Computed values

| Compound | Symmetry | Case | Method | Remark | Computed VBM–CBM gap [eV] |
|---|---|---|---|---|---|
| perovskite BaHfS3 | - | (0 0 1)-oriented surface, 13.8 Å film | HSE06 hybrid DFT | - | 2.00 |
| BaRhPt2Ga4 | R-3m, No. 166 | (10-10)-oriented surface, 4.9 Å film | HSE06 hybrid DFT | - | 0.00 |
| Sc3AsS2 | P-3m1, No. 164 | - | DFT (PBEsol) | - | 0.00 |
| NaLiZnSe2 | C2/m, No. 12 | (0 1 0)-oriented surface, 6.1 Å film | HSE06 hybrid DFT | - | 2.07 |
| hexagonal FeNiGe | - | (10-10)-oriented surface, 10.4 Å film | r2SCAN meta-GGA | not the ground state | 0.00 |
| MgHgS2 | Pmc21 | (010) surface, 14.0 Å film | HSE06 hybrid DFT | - | 2.44 |
| V3W2Mo3 | Immm | - | HSE06 hybrid DFT | - | 0.00 |
| K2Li2ThS4 | C2/m | (010) surface, 6.2 Å film | HSE06 hybrid DFT | - | 2.29 |
| LiLuTe2 | R-3m, No. 166 | - | r2SCAN+SOC | - | 1.09 |
| Al5NP3As | Imm2, No. 44 | (1 0 0)-oriented surface, 7.5 Å film | HSE06 hybrid DFT | - | 1.73 |
| Pt2Ni | I4/mmm, No. 139 | (0 0 1)-oriented surface, 16.5 Å film | HSEsol | - | 0.00 |
| PtPd4Bi | - | (010) film, about 8 Å thick (on the ordered crystal's own axes), with Au for the outermost Pd | r2SCAN meta-GGA | - | 0.00 |